Simulation summary

r2SCAN+rVV10 run on clean InAs(001)-β2(2×4), reaction Ga(CH3)3(g) → Ga(CH3)2* + CH3* (dissociative adsorption; Ga(CH3)2 goes to the As atom and CH3 to the In atom) at a threefold atom at the trench's edge and the dimer atom that it bears (bare In and bare As), 2.96 nm² supercell finished: R(Ga-As) in the transition-state geometry, new bond = 2.59 angstrom, R(C-In) in the transition-state geometry, new bond = 2.41 angstrom, TS bond length of the Ga–C bond that is cleaved = 2.26 angstrom, minimum possible magnitude of the imaginary frequency at the saddle point = 20 1/cm